Formula, Space group, System, Method, Remark, "Seebeck coefficient (1e+18 cm⁻³ doping, 900 K) [μV/K]", "Seebeck coefficient (1e+19 cm⁻³ doping, 900 K) [μV/K]", "Seebeck coefficient (1e+20 cm⁻³ doping, 900 K) [μV/K]", "Seebeck coefficient (1e+21 cm⁻³ doping, 900 K) [μV/K]"
GaCa2GeN, P2_1/m, CB electrons, r2SCAN + spin-orbit coupling, "The undoped crystal's own electrons and holes change the coefficient by 10 μV/K or more up to 10¹⁹ per cm³ at 300 K, up to 10²⁰ at 600 K and up to 10²⁰ at 900 K, and the second set's often at heavier doping and lower temperature too. Those values, of which some even have their sign reversed, hang on the gap, and on giving electrons and holes the same relaxation time. r2SCAN usually makes a gap too narrow. HSE06 gives these bands a gap of 0.42 eV", 87, 75, -58, -115
Bi2Pd3Se2, C2/m, holes, r2SCAN + spin-orbit coupling, "The undoped crystal's own electrons and holes change the coefficient by 10 μV/K or more up to 10²¹ per cm³ at 300 K, up to 10²¹ at 600 K and up to 10²¹ at 900 K, and the second set's often at heavier doping and lower temperature too. Those values, of which some even have their sign reversed, hang on the overlap, and on giving electrons and holes the same relaxation time. r2SCAN can close a real gap. HSE06 gives these bands no gap", -13, -13, -14, -19
glycine sodium nitrate, Cc, CB electrons, r2SCAN + spin-orbit coupling, "The electrons are so heavy that they may hop rather than move in bands, which the calculation assumes", -776, -578, -379, -177
MgY2Ge2, P4/mbm, holes, HSE06 + spin-orbit coupling, -, 5, 5, 5, 5
lead bromide hydroxide, Pnma, CB electrons, r2SCAN + spin-orbit coupling, -, -733, -535, -338, -153
RuNdAsO, P4/nmm, CB electrons, hybrid DFT (HSE06), -, 5, 5, 5, 6
AgP3S6, P2/c, CB electrons, r2SCAN + spin-orbit coupling, -, -758, -560, -362, -172
TaCu3Te3Se, R3m, holes, HSE06 + spin-orbit coupling, -, 557, 362, 193, 102